First-principles data

According to HSE06 hybrid DFT, indium substituting for tin in rutile tin dioxide (#136) (charge 0, spin 1/2, about Cs symmetry, nucleus: Sn with 6 O at 2.06 to 2.08 Å, 4.78 Å from the atom with the most spin, mean of 2 alike) (remark: the isotropic part lacks core polarization) has an isotropic component of the tin-119 hyperfine tensor of 17.1 MHz and a ¹¹⁹Sn dipolar hyperfine coupling T (A∥ = a_iso + 2T) of -0.86 MHz.